Simulation summary

* wurtzite GaN, Sc-Mn pair (Sc_Ga–Mn_Ga), charge +1, spin 3/2, about Cs symmetry, nucleus: Ga with 4 N at 1.93 to 2.01 Å, 3.2 Å from the atom with the most spin, mean of 2 alike: r2SCAN on HSE06 geometries (remark: the isotropic part lacks core polarization; in a test radical the isotropic part was over 25% off the all-electron value) isotropic ⁶⁹Ga hyperfine coupling a 22.0 MHz, axial ⁶⁹Ga hyperfine coupling b (A∥ = a + 2b) 1.12 MHz